Calculated properties

VHfCN in P4/mmm | LDA (VWN) | electronic density of states near the Fermi level (within about 0.2 eV) 0.610 states/eV per atom | mean magnitude of the group velocity on the Fermi surface 4.466 10⁵ m/s
PdNb2S3Se3, sheet, +2.4% biaxial strain in its plane | DFT (r2SCAN) | electronic density of states near the Fermi level (within about 0.2 eV) 0.154 states/eV per atom | strain energy 12.87 meV per atom | average in-plane stress (tensile positive) 2.451 N/m
W2MoN3 in Amm2, orthorhombic, (001) in-plane biaxial strain of +1% | WC | electronic density of states near the Fermi level (within about 0.2 eV) 0.534 states/eV per atom
MoReSe4, sheet, -1.6% uniaxial strain in its plane, at right angles to a shortest lattice vector | DFT (r2SCAN) | electronic density of states near the Fermi level (within about 0.2 eV) 0.465 states/eV per atom
WTiO4 in Cmmm, +3% uniaxial strain along [001] | DFT (PBEsol) | electronic density of states near the Fermi level (within about 0.2 eV) 0.646 states/eV per atom | strain energy 8.274 meV per atom | axial stress under uniaxial loading (tensile positive) 8.112 GPa
ordered Hf0.25Ti0.75Si in Pm, monoclinic, (001) biaxial strain, ε∥ = +2%, ε⊥ = 0 | rSCAN | electronic density of states near the Fermi level (within about 0.2 eV) 0.283 states/eV per atom
Ti2IrPtSi4 in Pm, +0.5% uniaxial strain along [010] | r2SCAN+rVV10 | electronic density of states near the Fermi level (within about 0.2 eV) 0.419 states/eV per atom
Ga4C in P-43m, cubic, under an applied pressure of 2 GPa | DFT (r2SCAN) | electronic density of states near the Fermi level (within about 0.2 eV) 0.306 states/eV per atom
WC-type NbN in P-6m2, -4.5% biaxial strain in the (0001) plane | DFT (r2SCAN) | electronic density of states near the Fermi level (within about 0.2 eV) 0.071 states/eV per atom | strain energy 117.0 meV per atom | average in-plane stress (σxx + σyy)/2 (tensile > 0) -40.94 GPa
BaAl4 in I4/mmm, tetragonal, under an applied pressure of 6 GPa | DFT (r2SCAN) | electronic density of states near the Fermi level (within about 0.2 eV) 0.234 states/eV per atom
YNbSe2Te2 in P-6m2, hexagonal, under an applied pressure of 8 GPa | optB88-vdW | electronic density of states near the Fermi level (within about 0.2 eV) 0.925 states/eV per atom
NbRe3 in P2/m, monoclinic | DFT-LDA | electronic density of states near the Fermi level (within about 0.2 eV) 0.898 states/eV per atom | mean magnitude of the group velocity on the Fermi surface 5.224 10⁵ m/s
HfTiMo2C4 in C2/m, monoclinic, uniaxial strain ∥ [010]: -3% | r2SCAN+SOC | electronic density of states near the Fermi level (within about 0.2 eV) 0.259 states/eV per atom
CoCuAl5 in Cm, +1.2% uniaxial strain along [010] | DFT (PBEsol) | electronic density of states near the Fermi level (within about 0.2 eV) 0.379 states/eV per atom | strain energy 1.204 meV per atom | axial stress under uniaxial loading (tensile positive) 2.189 GPa
In2Au2O3Te3 in C2, monoclinic | DFT (PBE) | electronic density of states near the Fermi level (within about 0.2 eV) 0.194 states/eV per atom
Be2TaVC2 in P-6m2, hexagonal | DFT (r2SCAN) | electronic density of states near the Fermi level (within about 0.2 eV) 0.441 states/eV per atom
WTaS4, 2D slab, same cell size and shape as WVS4 | DFT (PBE) | electronic density of states near the Fermi level (within about 0.2 eV) 0.471 states/eV per atom
MnCoSSe, 2D slab | DFT (r2SCAN) | electronic density of states near the Fermi level (within about 0.2 eV) 0.544 states/eV per atom
Hf5Si4N in R-3m, rhombohedral | DFT (r2SCAN) | electronic density of states near the Fermi level (within about 0.2 eV) 0.405 states/eV per atom
Mn2Fe3PdNi4 in P4mm, tetragonal, uniaxial strain ∥ [110]: +1% | DFT (PBE) | electronic density of states near the Fermi level (within about 0.2 eV) 0.791 states/eV per atom | spin polarization P close to the Fermi level -52.58 % | largest local spin magnetic moment μ_spin 3.541 μB | strain energy 0.538 meV per atom | axial stress under uniaxial loading (tensile positive) 1.265 GPa
PrCu3C2 in P6/mmm, hexagonal | LAK (remark: doubtful) | electronic density of states near the Fermi level (within about 0.2 eV) 0.592 states/eV per atom
TiNbO4 in I-4m2, tetragonal | LAK | electronic density of states near the Fermi level (within about 0.2 eV) 0.394 states/eV per atom | spin polarization P close to the Fermi level 79.66 % | largest local spin magnetic moment μ_spin 0.499 μB
TaNbC2 in R-3m | DFT (PBE) | electronic density of states near the Fermi level (within about 0.2 eV) 0.342 states/eV per atom | mean magnitude of the group velocity on the Fermi surface 7.385 10⁵ m/s
Heusler LiAg2In in Fm-3m, cubic | DFT (PBE) | electronic density of states near the Fermi level (within about 0.2 eV) 0.286 states/eV per atom | mean magnitude of the group velocity on the Fermi surface 12.22 10⁵ m/s